Relaxed structures from a DFT study of an O vacancy holding one H in amorphous In-Ga-Sn oxide (In:Ga:Sn = 4:1:1)

They can include metastable forms and reference structures, such as a clean host or a free molecule. Learned potentials proposed many of the starting structures, and made any amorphous part.

A periodic cell (Ga10HIn40O94Sn10, charge +1), relaxed in HSE06:
155
Lattice="12.6577 0 0 0 12.6577 0 0 0 12.6577" pbc="T T T"
O 5.327 1.962 0.135
O 2.625 3.812 0.248
Ga 2.965 11.996 0.395
O 2.637 1.131 0.61
O 10.978 10.862 0.631
O 0.457 7.728 0.692
O 1.458 10.915 0.74
O 3.887 8.659 0.807
In 7.04 0.807 0.862
Sn 0.942 2.239 0.871
O 6.542 6.575 0.937
O 12.564 4.024 1.019
O 9.965 8.049 0.957
O 12.22 0.795 1.062
In 8.985 10.642 1.18
O 9.064 0.159 1.301
Sn 3.911 2.748 1.346
In 6.938 4.479 1.429
O 7.243 9.442 1.358
In 4.471 6.609 1.542
In 1.888 8.943 1.526
O 4.206 11.525 1.649
O 10.217 2.587 1.76
O 4.842 4.513 1.804
In 8.134 7.557 1.832
Sn 12.418 11.546 1.805
Ga 11.575 7.944 1.858
O 7.383 2.58 2.002
In 10.589 4.524 2.107
In 5.267 9.659 2.06
O 8.697 5.443 2.201
In 1.213 5.088 2.31
O 11.867 6.144 2.446
O 1.992 2.937 2.528
O 2.602 6.607 2.611
O 12.534 9.569 2.617
O 6.511 0.096 2.779
O 4.472 1.805 3.04
O 1.365 12.437 3.009
In 10.013 1.019 3.063
O 5.073 7.853 3.236
Ga 4.759 12.424 3.154
O 9.012 10.409 3.289
O 2.724 9.4 3.417
H 0.777 0.366 3.503
O 11.365 12.146 3.487
O 10.768 8.068 3.764
In 6.708 2.118 3.874
O 5.495 10.625 3.917
O 7.998 7.551 3.964
O 6.702 4.325 4.135
O 0.683 4.953 4.296
In 7.46 11.43 4.266
O 8.404 0.773 4.38
In 2.703 2.004 4.39
O 10.261 4.675 4.369
In 2.24 11.099 4.404
In 8.347 5.545 4.51
In 2.91 7.629 4.537
Ga 9.193 9.012 4.541
Ga 12.052 9.322 4.529
In 11.787 6.279 4.634
O 3.749 0.015 4.714
O 11.26 1.763 4.718
O 0.664 7.913 4.973
In 6.063 8.392 4.981
O 0.227 10.846 5.193
In 5.074 4.731 5.281
Ga 11.647 12.597 5.366
O 3.365 3.691 5.482
O 7.649 9.631 5.47
Ga 10.576 3.21 5.593
O 4.634 6.736 5.668
O 10.503 9.49 5.815
O 6.195 1.871 5.875
In 1.202 3.936 5.987
O 8.898 2.97 6.359
O 2.662 10.895 6.37
O 6.88 11.989 6.364
In 4.957 0.246 6.504
In 8.285 0.949 6.499
O 7.907 5.952 6.52
O 10.207 12.555 6.526
O 11.512 6.895 6.642
O 11.798 3.983 6.668
O 2.675 8.223 6.729
O 0.352 0.022 6.807
O 1.427 5.78 6.994
O 5.403 8.971 6.968
Sn 0.753 7.673 7.08
Ga 0.915 10.927 7.115
O 5.515 4.529 7.321
O 12.544 9.416 7.548
In 7.585 4.09 7.56
In 6.945 10.312 7.615
O 3.756 1.341 7.8
Sn 10.496 9.214 7.829
Sn 3.611 9.768 7.757
In 1.419 1.411 7.892
O 8.478 8.971 7.942
In 4.743 6.84 7.961
O 1.922 3.425 8.091
In 11.075 5.461 8.064
O 4.782 11.4 8.149
In 4.046 3.4 8.205
In 8.291 6.978 8.474
In 10.593 0.194 8.56
O 8.576 0.788 8.595
O 9.197 4.982 8.71
O 1.981 10.645 8.727
O 12.166 1.391 9.017
Sn 1.445 5.301 8.956
O 10.34 7.535 8.98
O 10.624 10.818 9.002
O 3.454 5.454 9.068
O 0.748 7.21 9.114
O 6.4 6.589 9.204
O 3.998 8.447 9.204
O 12.312 4.534 9.386
O 7.258 3.345 9.489
O 7.313 10.974 9.609
In 4.013 0.022 9.682
O 2.078 0.756 9.775
O 5.874 0.852 10.109
Sn 7.816 0.144 10.345
O 4.333 3.239 10.309
Ga 0.415 0.954 10.54
In 8.701 4.353 10.678
In 1.479 10.591 10.712
O 9.882 0.132 10.917
Sn 6.103 2.671 11.015
O 8.525 6.476 11.013
O 11.85 9.008 11.005
O 1.442 5.57 11.08
O 0.011 11.92 11.069
Sn 0.461 7.46 11.245
In 10.834 10.868 11.155
In 3.394 4.816 11.274
In 4.057 8.556 11.293
Ga 7.268 10.091 11.261
O 3.401 11.379 11.337
In 6.486 6.592 11.382
In 10.065 7.809 11.381
O 2.004 8.729 11.371
O 6.114 8.722 11.358
In 12.147 4.328 11.477
O 0.363 2.399 11.619
O 11.511 6.307 11.59
O 9.046 9.692 11.621
O 7.87 1.736 11.7
O 10.232 3.468 11.678
O 6.837 4.397 11.915
O 4.398 6.477 11.909
O 7.238 11.758 12.13
In 10.047 1.545 12.564

A periodic cell (Ga10HIn40O94Sn10, charge +1), relaxed in r2SCAN:
155
Lattice="12.6577 0 0 0 12.6577 0 0 0 12.6577" pbc="T T T"
O 5.347 1.708 0.026
O 2.382 3.728 0.411
Ga 2.974 11.934 0.414
O 2.471 1.082 0.538
O 6.63 6.529 0.836
O 0.384 7.648 0.808
O 11.143 10.787 0.753
In 7.08 0.688 0.878
O 4.022 8.752 0.886
O 1.535 10.828 0.853
Sn 0.747 2.246 0.952
O 12.41 4.128 0.959
Sn 3.913 2.589 1.068
O 9.931 8.079 1.111
O 9.109 0.077 1.257
O 12.129 0.74 1.264
O 4.785 4.432 1.294
In 9.161 10.511 1.31
In 6.932 4.448 1.389
O 7.291 9.516 1.383
In 4.612 6.662 1.529
In 1.962 8.811 1.54
O 4.334 11.61 1.59
O 10.208 2.6 1.668
O 7.412 2.545 1.897
In 8 7.584 2.009
Ga 11.556 7.944 2.033
Sn 12.58 11.529 1.987
In 10.547 4.543 2.143
In 1.188 5.119 2.23
In 5.333 9.703 2.236
O 8.658 5.42 2.254
O 2.65 6.625 2.296
O 1.374 2.94 2.739
O 11.888 6.103 2.655
O 4.168 1.728 2.811
O 12.649 9.519 2.764
O 6.553 0.26 2.902
In 10.242 0.984 2.945
O 5.632 7.773 3.122
O 1.471 12.414 3.163
Ga 4.767 12.527 3.153
O 9.018 10.367 3.414
O 2.88 9.141 3.456
O 11.34 11.998 3.573
O 6.452 4.396 3.845
In 2.364 1.559 3.947
In 7.034 2.228 3.921
O 10.845 8.078 3.917
O 5.408 10.852 3.962
O 8.212 7.432 4.126
In 2.364 10.929 4.319
In 7.454 11.466 4.288
O 8.645 0.833 4.362
O 10.236 4.556 4.386
O 1.248 5.538 4.358
In 8.249 5.3 4.531
In 2.672 7.262 4.486
O 11.581 1.806 4.63
Ga 12.064 9.375 4.648
O 3.658 0.017 4.737
Ga 9.182 9.001 4.694
In 11.835 6.266 4.816
In 4.787 4.162 5.169
In 6.222 7.76 5.188
O 0.718 8.05 5.209
O 2.905 3.098 5.29
O 4.375 6.32 5.294
O 0.278 10.883 5.287
Ga 11.877 12.628 5.307
O 5.583 2.128 5.418
O 7.5 9.598 5.464
Ga 10.804 3.176 5.612
O 8.136 3.155 5.891
O 10.514 9.591 5.911
In 1.353 4.196 5.975
O 11.973 4.471 6.288
O 2.717 10.577 6.293
O 7.01 12.261 6.313
In 4.976 0.372 6.399
O 7.429 6.146 6.373
In 8.657 1.083 6.465
O 0.804 0.199 6.577
O 10.499 12.602 6.569
O 11.522 7.138 6.811
H 10.282 2.572 6.98
O 5.475 8.665 7.039
O 2.865 7.998 7.057
Ga 1.076 11.025 7.073
O 1.478 5.863 7.166
O 5.132 4.495 7.25
Sn 0.854 7.781 7.265
In 7.256 4.254 7.456
In 6.98 10.343 7.471
O 0.046 9.565 7.761
Sn 3.764 9.717 7.751
O 3.807 1.301 7.888
O 8.522 8.966 7.875
Sn 10.575 9.208 7.9
In 1.579 1.382 8.04
O 4.953 11.361 7.968
O 1.916 3.439 8.056
In 4.523 6.8 8.064
In 11.038 5.681 8.183
In 4.017 3.346 8.528
O 9.068 5.072 8.453
O 8.693 0.868 8.566
In 8.156 7.079 8.566
In 10.68 0.16 8.655
O 2.207 10.939 8.743
O 12.36 1.239 9.047
Sn 1.39 5.253 9.076
O 10.314 7.58 9.127
O 10.631 10.79 9.108
O 6.28 6.398 9.162
O 7.093 3.368 9.348
O 12.21 4.474 9.339
O 3.382 5.409 9.304
O 0.691 7.181 9.264
O 4.033 8.586 9.365
O 7.402 10.939 9.525
In 4.027 12.507 9.66
O 5.87 0.853 9.957
O 2.268 0.976 10.007
Sn 7.816 0.13 10.249
In 8.607 4.379 10.481
O 4.261 3.251 10.604
In 1.442 10.396 10.627
Ga 0.552 0.907 10.655
O 8.467 6.53 10.834
O 9.937 0.126 10.888
Sn 6.118 2.617 11.002
O 11.957 9.054 11.035
O 0.148 11.869 11.139
O 1.327 5.467 11.195
Ga 7.343 10.108 11.25
In 6.422 6.558 11.341
O 6.229 8.709 11.3
In 10.921 10.901 11.287
Sn 0.43 7.425 11.389
In 10.019 7.835 11.45
In 4.146 8.81 11.421
O 3.432 11.204 11.352
O 10.102 3.494 11.517
In 12.015 4.309 11.479
In 3.34 4.893 11.544
O 2.034 8.637 11.524
O 7.885 1.71 11.613
O 11.416 6.316 11.606
O 0.044 2.283 11.718
O 9.116 9.732 11.686
O 6.873 4.359 11.833
O 4.363 6.601 11.934
O 7.164 11.793 12.006
In 9.981 1.588 12.475

A periodic cell (Ga10HIn40O94Sn10, charge +1), relaxed in HSE06:
155
Lattice="12.6577 0 0 0 12.6577 0 0 0 12.6577" pbc="T T T"
O 5.361 1.781 0.025
O 2.44 3.765 0.381
Ga 2.97 11.949 0.432
O 2.491 1.102 0.535
O 0.366 7.616 0.768
O 11.117 10.806 0.762
In 7.062 0.713 0.882
Sn 0.765 2.234 0.943
O 12.434 4.118 0.949
O 6.621 6.54 0.879
O 3.985 8.757 0.876
O 1.532 10.822 0.851
Sn 3.928 2.628 1.08
O 9.961 8.018 1.097
O 12.174 0.725 1.24
O 9.088 0.088 1.263
In 9.139 10.551 1.326
O 4.815 4.434 1.429
In 6.944 4.45 1.421
O 7.312 9.484 1.432
In 4.604 6.648 1.528
In 1.93 8.795 1.537
O 4.332 11.587 1.582
O 10.243 2.574 1.676
O 7.429 2.549 1.918
In 8.057 7.559 1.979
Ga 11.566 7.902 2.049
Sn 12.573 11.521 1.979
In 10.553 4.507 2.18
In 1.21 5.113 2.202
O 8.685 5.418 2.227
O 2.633 6.648 2.21
In 5.336 9.68 2.214
O 1.432 2.935 2.7
O 11.907 6.058 2.683
O 12.627 9.481 2.741
O 4.175 1.685 2.768
O 6.561 0.242 2.885
In 10.223 0.956 2.95
Ga 4.781 12.502 3.137
O 5.483 7.784 3.162
O 1.463 12.401 3.169
O 9.007 10.363 3.425
O 2.807 9.139 3.456
O 11.33 11.966 3.54
In 2.405 1.545 3.906
In 7.066 2.205 3.931
O 6.524 4.381 3.904
O 10.829 8.033 3.92
O 5.419 10.833 3.928
O 8.153 7.429 4.093
O 1.377 5.57 4.292
In 2.337 10.925 4.324
In 7.436 11.445 4.288
O 8.634 0.793 4.372
O 10.177 4.504 4.387
In 2.719 7.248 4.41
O 11.54 1.726 4.591
In 8.27 5.336 4.552
Ga 12.051 9.325 4.638
Ga 9.148 8.979 4.683
O 3.661 12.647 4.719
In 11.889 6.203 4.84
O 2.993 3.077 5.235
In 4.863 4.15 5.196
In 6.171 7.773 5.183
O 0.701 8.008 5.205
O 4.377 6.315 5.32
O 0.234 10.854 5.275
Ga 11.845 12.59 5.295
O 5.583 2.082 5.356
O 7.467 9.569 5.457
Ga 10.875 3.144 5.577
In 1.503 4.227 5.898
O 10.483 9.53 5.908
O 8.11 3.061 5.986
O 12.162 4.371 5.992
O 2.672 10.548 6.283
O 6.982 12.232 6.313
In 4.964 0.383 6.377
O 7.468 6.148 6.407
In 8.64 1.046 6.476
O 0.768 0.16 6.601
O 10.483 12.589 6.586
O 11.534 7.002 6.837
H 10.347 2.633 6.972
O 5.418 8.695 7.033
O 1.504 5.852 7.142
Ga 1.03 10.989 7.067
Sn 0.807 7.748 7.24
O 2.809 8.019 7.201
O 5.218 4.419 7.259
In 7.335 4.244 7.499
In 6.918 10.353 7.47
O 12.64 9.53 7.725
Sn 3.711 9.752 7.774
O 3.816 1.305 7.873
O 8.47 9.024 7.878
Sn 10.514 9.311 7.898
In 1.576 1.37 8.018
O 1.952 3.418 8.032
O 4.908 11.383 7.973
In 4.498 6.892 8.155
In 4.035 3.344 8.504
O 9.099 5.172 8.535
In 11.062 5.92 8.524
In 8.114 7.116 8.515
O 8.687 0.853 8.579
In 10.676 0.21 8.665
O 2.155 10.9 8.723
O 12.37 1.245 9.049
Sn 1.374 5.209 9.019
O 10.234 7.74 9.148
O 10.634 10.849 9.121
O 6.266 6.474 9.198
O 0.537 7.102 9.216
O 12.211 4.424 9.305
O 3.357 5.428 9.271
O 7.17 3.414 9.404
O 4.099 8.674 9.402
O 7.364 10.966 9.541
In 4.069 12.555 9.664
O 2.27 0.937 9.967
O 5.888 0.899 9.97
Sn 7.816 0.143 10.268
In 8.637 4.449 10.538
Ga 0.564 0.902 10.645
O 4.307 3.301 10.563
In 1.504 10.459 10.647
O 9.928 0.141 10.914
O 8.47 6.577 10.889
Sn 6.149 2.665 11.008
O 1.321 5.479 11.142
O 11.865 9.019 11.101
O 0.144 11.863 11.122
Ga 7.326 10.135 11.258
In 10.914 10.913 11.302
O 11.387 6.286 11.423
In 6.442 6.596 11.378
Sn 0.395 7.426 11.354
O 1.999 8.632 11.423
O 6.217 8.736 11.376
In 4.134 8.792 11.444
O 3.432 11.252 11.353
O 10.122 3.495 11.527
In 12.042 4.285 11.468
In 3.323 4.913 11.481
In 10.006 7.871 11.513
O 7.882 1.717 11.633
O 0.131 2.301 11.701
O 9.092 9.774 11.73
O 6.888 4.388 11.872
O 4.377 6.582 11.934
O 7.142 11.821 12.016
In 9.939 1.603 12.486
